Simulation summary

When the SiF₂CH₃ adsorbate on a Mo/Si-terminated (110) slab of tetragonal MoSi₂ is calculated with rev-vdW-DF2 (remark: this method missed its lab check), the formation energy with CH₄(g), SiH₄(g), HF(g) and H₂(g) as reference species is -3.27 eV. We ran a collision-limit estimate on CCSD(T)//PBE0-D3(BJ) on the gas-phase reaction MoH6 → MoH5 + H (remark: not checked against measurements) and found that its common logarithm of an upper bound on the high-pressure-limit rate constant in s⁻¹ at 200 °C is -11.7, its common logarithm of an upper bound on the high-pressure-limit rate constant in s⁻¹ at 300 °C is -6.6 and its common logarithm of an upper bound on the high-pressure-limit rate constant in s⁻¹ at 400 °C is -2.9. We ran DFT-r2SCAN on the F_O defect in a-In-Ga-Zn-O with a cation ratio of In:Ga:Zn = 1:1:4 (charge state +1, fluoride ion, bond lengths F–Ga 1.95 Å, F–Zn 2.06 and 2.18 Å) (remark: a learned potential made the glass) and found that its ω_max of the defect (harmonic, host fixed) is 354 cm-1 and its atoms-in-molecules (AIM) charge on that fluorine atom is -0.79 e. We ran DFT-r2SCAN on a Ga atom (bonded to 4 O; 3.72 Å from the defect) at an O vacancy (charge 0; the missing O was bonded to 3 In; nearest metals In at 1.8 Å, In at 2.0 Å, In at 2.0 Å, Ga at 3.2 Å and In at 3.6 Å) in amorphous In-Ga mixed oxide with a molar In-to-Ga ratio of 1:1 (remark: such values missed their lab check; a learned potential made the glass) and found that its ⁷¹Ga quadrupole coupling constant (C_Q) is 18.5 MHz and its electric-field-gradient (EFG) asymmetry η is 0.28. We ran PW6B95-D3(BJ)//ωB97X-D3(BJ) on the reactant complex of the gas-phase reaction Si(CH3)3(NHSi(CH3)3) + Si(NH2)4 → Si(CH3)3(NHSi(NH2)3) + Si(CH3)3(NH2) (singlet; second reactant: a molecular model of an amino group; surface modeled: silicon nitride) (remark: not checked against measurements) and found that its 298 K enthalpy referenced to the isolated reactants is -26.6 kJ/mol. We ran LAK on r2SCAN geometries on the 96 O atoms in amorphous InGaZnO4 of low density (4.75 g/cm³) (defect-free, quenched sample 4) (remark: such values missed their lab check; a learned potential made the glass) and found that its absolute oxygen-17 quadrupolar coupling C_Q averaged over all oxygen atoms is 3.99 MHz, its mean absolute ¹⁷O quadrupolar coupling constant C_Q over the 73 sites coordinated by 3 metal atoms is 4.45 MHz and its mean absolute ¹⁷O quadrupolar coupling constant C_Q over the 22 sites coordinated by 4 metal atoms is 2.37 MHz. We ran DFT-HSE06 on an O vacancy near the o-Hf₀.₅Zr₀.₅O₂(100)/a-SiO₂ interface (site bonded to 2 Hf and 1 Zr, 5.7 Å on the orthorhombic Hf₀.₅Zr₀.₅O₂ side of interface 2) (remark: one site in one model; a metastable level; the defect moves or rebonds away from this site; a nearby site is lower; a lower state of another sort isn't counted; this method missed its lab check; includes rebonding) and found that its vertical level above valence band of orthorhombic Hf0.5Zr0.5O2 (charge +2 to +1) is 5.34 eV, its vertical level above valence band of orthorhombic Hf0.5Zr0.5O2 (charge +1 to +2) is 2.46 eV and its 1D configuration coordinate offset ΔQ, charge states +2/+1 is 11.5 amu^½ Å. We ran r2SCAN-D4//ωB97X-D3(BJ) on the product complex of the gas-phase protolysis IrCl(CO)3 + CH3OH → Ir(CH3O)(CO)3 + HCl (singlet) (remark: not checked against measurements) and found that its 298 K enthalpy referenced to the isolated reactants is 33.1 kJ/mol. We ran r2SCAN+rVV10 on AlCl3 adsorbed on a free monolayer of WSe2 (coverage 0.66 per nm², intact) (remark: not checked against measurements) and found that its energy of adsorption from half an isolated Al₂Cl₆ molecule is -0.04 eV. When N on O's site next to interstitial Zn in wurtzite ZnO [P63mc] (charge +2, spin 1/2, about C1 symmetry, nucleus: Zn with 3 O at 1.95 to 1.97 Å and 1 N at 2.09 Å, 2.09 Å from the atom with the most spin) is calculated with PBEsol on HSE06 geometries, the C_Q(⁶⁷Zn) is 12.8 MHz and the Voronoi spin population of the atom is 0.042 electrons. When an O atom (bonded to O, and to Ir of the surface; one of 2 alike) of intact adsorbed O2 on adsorbate-free Ir(111) (surface coverage 0.98 nm⁻²) is calculated with PBEsol ΔSCF on r2SCAN+rVV10 geometries (remark: not checked against measurements), the O 1s CLS relative to O coordinated to 2 H in an isolated H₂O molecule, with the pre-adsorption surface work function added is -3.23 eV. When the reaction Hf(MeCp)2Me(OMe) → Hf(MeCp)2(OMe)* + Me* (Hf(MeCp)2Me(OMe) = methoxo(methyl)bis(methylcyclopentadienyl)hafnium) at a full inhibitor layer of acetic acid (bound by AcOH → C2H3O2* + ½ H2; 6.7 per nm²) on clean copper (111) surface (A = 1.48 nm² per cell) is calculated with r2SCAN+rVV10 (remark: an unconfirmed saddle; its electronic state is in doubt; the inhibitors move aside, over an unknown barrier), the reacting Hf···C separation at the transition state is 3.83 Å and the reacting C···Cu separation at the transition state is 2.01 Å. We ran DFT-r2SCAN on a Zn atom (neighbours O at 1.97, 2.04 and 2.12 Å; H at 1.58 Å; nearest metal Zn at 2.78 Å; 1.58 Å from the defect) at an O vacancy holding two H (charge 0; as two H on metals; the missing O was bonded to 1 Ga and 3 Zn; nearest metals Ga at 1.9 Å, Zn at 2.0 Å, Zn at 2.0 Å, Zn at 2.3 Å and Ga at 3.4 Å) in amorphous In-Ga-Zn oxide (In:Ga:Zn = 1:3:6) (remark: not checked against measurements; a learned potential made the glass; with the core hole its sign may differ) and found that its initial-state Zn 1s core-level shift (CLS) from the mean Zn binding energy in the defect-free film is 1.18 eV and its initial-state ΔBE(Zn 1s) vs. the same atom without the defect is 0.48 eV. When a F substitutional on N neighboring a F substitutional on N (F_N–F_N) in hexagonal gallium mononitride (charge 0, atom: F with 2 Ga at 1.91 to 2.05 Å and 1 F at 2.46 Å, part of the defect) is calculated with PBEsol ΔSCF on r2SCAN geometries (remark: such values missed their lab check, which had only other elements), the F 1s BE shift referenced to the fluorine-on-nitrogen defect with charge +2 is -2.15 eV. When N₂(a) → 2 N(a) over Rh(111) predosed with O to 9.9 atoms/nm² (in-plane cell area 1.01 nm²) is calculated with RPBE//rev-vdW-DF2 (remark: the barrier may be too high, as the path starts above the reactants' lowest state; the layer rearranges into a higher form than its reference, and a lower one may exist; the search may have missed a lower arrangement of the layer), the activation energy (E_a) relative to the adsorbed reactant state is 4.52 eV and the transition-state level on the energy profile, with the gas-phase reactant as zero is 4.58 eV. When the reaction H2O* + Br* → HBr* + OH* on Mo(321) is calculated with RPBE//rev-vdW-DF2 (remark: not checked against measurements), the energy change of the surface reaction, each species adsorbed on its own is 1.11 eV. When the reaction O-SiH3* + H2O2 → O-SiH2(OOH)* + H2 (co-reactant's ligand exchange; following O-H* + SiH3(NiPr2) → O-SiH3* + HNiPr2; the grafted Si is bonded to one O of the surface) on SiO₂(101) surface (α-cristobalite) bearing 4.9 OH/nm² as single silanols (A = 1.63 nm² per surface cell) is calculated with ωB97M-V//r2SCAN+rVV10 with a CCSD(T) cluster correction (remark: r2SCAN+rVV10 missed its lab check on barriers; a lower path may exist), the ΔE‡ (from the adsorbed state) is 1.53 eV, the transition-state energy relative to the separated reactants is 0.88 eV and the activation energy of the reverse reaction starting from the adsorbed products is 1.94 eV. When an O atom (bonded to 2 In and 1 Ga; 3.30 Å from the defect) at interstitial H (charge -1; as H on metal; nearest metals In at 1.7 Å, Ga at 1.9 Å, Zn at 2.9 Å, Ga at 3.0 Å and Ga at 3.2 Å) in amorphous oxide with a metal composition of In:Ga:Zn = 3:1:2 is calculated with DFT-r2SCAN (remark: such values missed their lab check; a learned potential made the glass; usually not the lowest form at this charge), the electric quadrupole coupling constant C_Q of the O-17 nucleus is 5.64 MHz and the electric-field-gradient (EFG) asymmetry η is 0.59. When interstitial P in cubic Y2O3 [Ia-3] (with the pure elements as reservoirs) is calculated with rev-vdW-DF2 with HSE06 band edges (remark: a lower state may be missing; an unsure finite-size correction; not checked against measurements), the defect formation energy at mid-gap is 2.90 eV and the preferred defect charge q with the electron chemical potential at mid-gap is 3 e. We ran PBEsol ΔSCF on r2SCAN+rVV10 geometries on a surface Al atom (bonded to 3 O, and to F of the adsorbate; 0.2 Å above the adsorbate-free surface's top heavy atom) beside intact adsorbed hexafluorobutadiene on clean (0001) face of Al₂O₃ in the alpha phase (surface coverage 0.73 nm⁻²) (remark: its lab check passed, but had no case like this; its calibration, in a metal, may not carry over) and found that its aluminum 2p3/2 ionisation energy referred to the adsorbate-free surface's vacuum level after calibration against a single measured line is 78.88 eV. We ran r2SCAN+rVV10 on one tin atom on free-standing monolayer 1H-WS₂ with one tungsten vacancy (in its adsorbed configuration) (remark: this method missed its lab check) and found that its normal distance to the central plane of the 2D layer is 2.86 Å. When the 24 Zn atoms in amorphous In-Zn mixed oxide with a molar In-to-Zn ratio of 2:1 (pristine structure from quench run 1) is calculated with DFT-r2SCAN (remark: such values missed their lab check; a learned potential made the glass), the mean absolute ⁶⁷Zn quadrupolar coupling constant C_Q over all sites is 20.2 MHz, the mean absolute ⁶⁷Zn quadrupolar coupling constant C_Q over the 18 sites coordinated by 4 O atoms is 21.6 MHz and the mean absolute ⁶⁷Zn quadrupolar coupling constant C_Q over the 6 sites coordinated by 5 O atoms is 16.2 MHz. We ran DD-r2SCAN on a vacancy on the Hf sublattice (V_Hf) in zircon-type hafnium(IV) silicate (net spin moment: 0 μB for charge -2, 1 μB for charge -3) (remark: one charge is never the lowest (negative U)) and found that its (2-/3-) level relative to the valence band maximum is 2.73 eV and its (2-/3-) level's depth below the conduction band minimum is 5.85 eV. We ran HSE06//r2SCAN+rVV10 on the reaction HCl(g) → HCl(surface, split or whole) on initially clean MgO(100) with 5.7 adsorbed HCl molecules per nm² (surface area of 1.41 nm² per cell) (remark: not checked against measurements; a rebuilt layer, which a real surface needn't reach) and found that its mean ΔE_rxn from zero up to this coverage is -1.16 eV and its average ΔE of reaction over the coverage range from 2.8 per nm² to the present coverage is -1.06 eV. When the clean RuAl(110) surface with an adsorbed Mo_2 cluster (lowest-energy flat-lying configuration) is calculated with DFT-PBEsol, the minimum intra-cluster Mo-Mo bond length is 2.89 Å, the shortest bond length to surface Ru is 2.33 Å, the Σq_Bader over the cluster atoms is 0.05 e, the net spin magnetization of the cluster by Hirshfeld partitioning is 0.0 μ_B and the cluster/support interaction energy with the isolated cluster kept at its adsorbed geometry (positive for attraction) is 9.64 eV. When interstitial H (charge +1; 3.8 Å into the Si0.75Ge0.25 from the interface; nearest its centre are H at 0.0 Å, Si at 1.6 Å and Si at 1.6 Å) in a stack of SiO₂-capped Si₀.₇₅Ge₀.₂₅(001) pseudomorphically strained to silicon is calculated with PBEsol on HSE06 geometries (remark: atoms' shifts narrowly missed their lab check; one small model of the interface; the alloy is an ordered stand-in), the defect-induced initial-state Si 2p binding-energy shift averaged over 2 atoms 1.6 Å from the defect center is 0.91 eV, the defect-induced initial-state Si 2p binding-energy shift averaged over 2 atoms 3.0 Å from the defect center is 0.39 eV, the defect-induced Si 2p BE shift in the initial-state approximation (one atom, 3.1 Å from the defect center) is 0.41 eV, the defect-induced Ge 2p BE shift in the initial-state approximation (one atom, 3.1 Å from the defect center) is 0.36 eV, the defect-induced Si 2p BE shift in the initial-state approximation (one atom, 3.2 Å from the defect center) is 0.34 eV and the defect-induced Ge 2p BE shift in the initial-state approximation (one atom, 3.2 Å from the defect center) is 0.38 eV. When a Zn atom (bonded to 4 O; 2.38 Å from the defect) at interstitial H (charge -1; as a hydroxyl; nearest metals Zn at 2.3 Å, Zn at 2.4 Å, In at 2.7 Å, In at 2.7 Å and In at 3.1 Å) in amorphous oxide with a metal composition of In:Ga:Zn = 5:1:6 is calculated with DFT-r2SCAN (remark: such values missed their lab check; a learned potential made the glass; metals trap two of the electrons, and in HSE06 such forms are almost never as stable as charge +1; includes a lasting rearrangement of the glass), the ⁶⁷Zn quadrupole coupling C_Q (eQV_zz/h) is 18.7 MHz and the electric-field-gradient (EFG) asymmetry η is 0.66. When the reaction Ta(CH3)3Cl* + AlH(CH3)2Cl* → TaH(CH3)3Cl* + Al(CH3)2Cl* on Al-terminated Al3Ta(110) is calculated with RPBE//rev-vdW-DF2, the E_a relative to separately adsorbed reactants is 1.34 eV. We ran transition-state theory on r2SCAN+rVV10 on H2 adsorbed on amorphous WO₃ with 4.1 OH/nm² (model of the native oxide on W) (cell footprint 1.46 nm², gas pressure set to 10 Pa) (remark: not checked against measurements; one patch of a glass that a learned potential made) and found that its log10(θ) at adsorption-desorption equilibrium for the intact molecule, 250 °C, reactions ignored is -8.1. When an ordered monolayer of the thiol C11H24OS (R-SH → RS* + ½ H2, R = 11-hydroxyundecyl) on bare Ru(0001) substrate (5.29 molecules/nm², 1 per cell) is calculated with BEEF-vdW on rev-vdW-DF2 geometries (remark: not checked against measurements), the energy change per molecule on reaction of the gas with the uncoated surface (negative if energy is released) is -2.60 eV and the work function of the surface without the monolayer is 5.23 eV. We ran RPBE on a Ge dangling bond (backed by two Ge and one O) near the interface of Al2O3 on Ge(001) (0.3 Å into the Ge from interface 2, the lower (001) face of Ge against Al2O3, total charge 0, reaction: Ge-H → bare Ge + H in a nearby bond) (remark: one path at one site in one model; not checked against measurements) and found that its barrier for the forward reaction is 1.45 eV, its barrier height for the reverse reaction is 0.36 eV and its reaction energy is 1.09 eV. When Si(111)-Cl surface with 6.9 nm⁻² of additional adsorbed Cl on top of one Cl per top Si atom (surface area of 1.15 nm² per cell) is calculated with rev-vdW-DF2//r2SCAN+rVV10 (remark: a rebuilt layer, which a real surface needn't reach; r2SCAN+rVV10 missed its lab check on level shifts), the ΔE_vac vs. the unmodified surface (referenced to the potential deep in the slab) is 0.26 eV.